Q: What does PBEsol ΔSCF on HSE06 geometries give for an Al atom (bonded to 5 O at 1.76 to 2.04 Å; 2.2 Å from the defect's centre; 2.5 Å into the amorphous Al2O3 from the interface) at an O vacancy (charge +2; 1.9 Å into the amorphous Al2O3 from the interface) in a stack of amorphous Al2O3/amorphous InGa3Zn2O8 heterostructure (remark: atoms' shifts narrowly missed their lab check; one small model of the interface; the frozen core made Al's shifts 12% off in test molecules)?
A: The change in the same atom's Al 2p binding energy on introducing the defect is 1.14 eV, the initial-state contribution to the Al 2p core-level shift relative to the same atom without the defect is 1.11 eV and the contribution of final-state screening to the aluminum 2p XPS shift compared with the same atom without the defect is 0.03 eV.

Task: estimate the PBEsol ΔSCF on r2SCAN geometries result for an Al atom (bonded to 1 N at 1.84 Å and 7 Ti at 2.79 to 3.17 Å; bonded to the added N; in the electrode's outer plane) at N on O's site (1.6 Å into the amorphous HfO2 from the electrode's outer plane) in a stack of Ti3AlC(001)/a-HfO2/Ti3AlC(001) stack (remark: atoms' shifts narrowly missed their lab check; one small model of the interface; the stack's own moments are left out; the frozen core made Al's shifts 12% off in test molecules).
Answer: change in the same atom's Al 2p binding energy on introducing the defect -0.39 eV, initial-state contribution to the Al 2p core-level shift relative to the same atom without the defect -0.41 eV and contribution of final-state screening to the aluminum 2p XPS shift compared with the same atom without the defect 0.02 eV

Task: estimate the r2SCAN ΔSCF on HSE06 geometries result for an Al atom (bonded to 4 O at 1.77 to 1.96 Å and 1 F at 1.78 Å; bonded to the added F; 3.3 Å into the amorphous Al2O3 from the other interface) at an O vacancy with added 2 F (charge 0; 5.6 Å into the amorphous Al2O3 from the interface) in a stack of amorphous Al2O3/amorphous InGaZnO4 heterostructure (remark: atoms' shifts narrowly missed their lab check; one small model of the interface; the frozen core made Al's shifts 12% off in test molecules).
Answer: Al 2p chemical shift from the average binding energy in the bulk-like region of the amorphous Al2O3 in the absence of the defect 0.63 eV

Q: What does r2SCAN ΔSCF give for aluminum-site bismuth in rhombohedral AlLaO3 (charge 0, atom: Al with 6 O at 1.78 to 1.95 Å, 3.8 Å from the defect) (remark: such values missed their lab check, which had only other elements)?
A: The Al 2p binding energy shift with respect to the pristine bulk is -0.31 eV, the Al 2p BE shift due to initial-state effects, relative to the perfect lattice is -0.27 eV and the ΔEB(Al 2p) due to final-state effects (vs. the pristine host) is -0.04 eV.

Q: What does HSE06 ΔSCF give for an Al atom (bonded to 4 O at 1.77 to 1.87 Å and 1 P at 2.64 Å; bonded to the added P; 1.5 Å into the amorphous Al2O3 from the interface) at a Si dangling bond (backed by two Si and one O) with P in place of the Si (charge -2; 0.5 Å into the Si from the interface) in a stack of Al2O3/Si(001) interface (remark: atoms' shifts narrowly missed their lab check; one small model of the interface; includes a wider rearrangement of the stack; the defect has rebonded away from its first site; the frozen core made Al's shifts 12% off in test molecules)?
A: The Al 2p chemical shift from the average binding energy in the bulk-like region of the amorphous Al2O3 in the absence of the defect is -2.13 eV.

Q: What does PBEsol ΔSCF on HSE06 geometries give for an Al atom (bonded to 3 O at 1.74 to 1.82 Å and 2 Al at 2.54 to 2.84 Å; 1.5 Å from the defect's centre; 4.3 Å into the amorphous Al2O3 from the interface) at an O vacancy (charge 0; 3.7 Å into the amorphous Al2O3 from the interface) in a stack of amorphous Al2O3/amorphous SiO2 heterostructure (remark: atoms' shifts narrowly missed their lab check; one small model of the interface; the frozen core made Al's shifts 12% off in test molecules)?
A: The Al 2p chemical shift from the average binding energy in the bulk-like region of the amorphous Al2O3 in the absence of the defect is -1.34 eV, the initial-state term of the Al 2p XPS chemical shift, measured from the mean peak position within the amorphous Al2O3 layer of the model without the defect is -0.84 eV and the core-hole relaxation contribution to the Al 2p chemical shift vs. the defect-free a-Al2O3 interior average is -0.50 eV.

Q: What does PBEsol ΔSCF on HSE06 geometries give for an Al atom (bonded to 5 O at 1.79 to 1.90 Å; 2.3 Å from the defect's centre; 0.8 Å into the amorphous Al2O3 from the interface) at an O vacancy (charge -1; spin moment 1 μB; at the interface) in a stack of orthorhombic Hf0.5Zr0.5O2(100) on amorphous Al2O3 (remark: atoms' shifts narrowly missed their lab check; one small model of the interface; the alloy is an ordered stand-in; the mean of any spin-split line; the frozen core made Al's shifts 12% off in test molecules)?
A: The Al 2p chemical shift from the average binding energy in the bulk-like region of the amorphous Al2O3 in the absence of the defect is -0.84 eV.

Q: What does HSE06 ΔSCF give for an Al atom (bonded to 5 O at 1.74 to 2.06 Å; 3.5 Å from the defect's centre; 2.1 Å into the amorphous Al2O3 from the interface) at an O vacancy with added S (charge +4; 1.3 Å into the amorphous In3GaZn2O8 from the interface) in a stack of amorphous Al2O3 on amorphous In3GaZn2O8 (remark: atoms' shifts narrowly missed their lab check; one small model of the interface; includes a wider rearrangement of the stack; atoms move off their sites; the passivant doesn't stay bonded at the defect; the frozen core made Al's shifts 12% off in test molecules)?
A: The change in the same atom's Al 2p binding energy on introducing the defect is 1.30 eV.